Computed values

When CaLa2Pd2 intermetallic in #127 is calculated with r²SCAN, the atomic volume is 27.1 Å³ per atom. We ran r²SCAN on MgNiRh intermetallic in #74 and found that its formation enthalpy is -0.25 eV/atom. We ran r²SCAN on ScCoSn4 in I4/mcm and found that its calculated electronic band gap is 0.00 eV. We ran r²SCAN on nickel cadmium phosphide (Ni4CdP3) in #44 and found that its calculated electronic band gap is 0.00 eV.